Calculated properties

With r2SCAN, we obtain for a Zn atom (bonded to 4 O; 2.55 Å from the defect) at an O vacancy (charge +2; the missing O was bonded to 2 In and 2 Zn; nearest metals Zn at 2.2 Å, In at 2.3 Å, In at 2.4 Å, Zn at 2.5 Å and Zn at 3.4 Å) in InGaZnO4 in the amorphous state (remark: not checked against measurements; a learned potential made the glass; without the cell's charged background, about 0.2 eV higher per unit of positive charge; with the core hole its sign may differ) a ΔE_B(Zn 1s, initial state) with respect to the pristine-film Zn average of 0.29 eV and an initial-state chemical shift of the Zn 1s XPS binding energy from the same atom's defect-free value of 0.29 eV.